| crystal | case | method | bond length Al-O [Å] | bond length Al-C [Å] | bond length Al-O (to the surface) [Å] | height above the adsorbate-free surface's top heavy atom [Å] |
|---|---|---|---|---|---|---|
| bare, unpassivated (100) MgO | Al atom (bonded to O and 2 C, and to O of the surface) of intact adsorbed AlMe2(OiPr), coverage 0.71 per nm² | r²SCAN+rVV10 | 1.77 | 1.98 | 1.83 | 2.1 |